DFT results

| compound | space group | measured | theory | cohesive energy of the solid [eV atom⁻¹] |
|---|---|---|---|---|
| Li2AlH5 | P4/mmm | - | AFQMC | 2.473 |
| GaN | #42 | GaN (P63mc): cohesive energy = 4.48 eV per atom (printed per chemical bond, four bonds per atom pair) | AFQMC | 4.177 |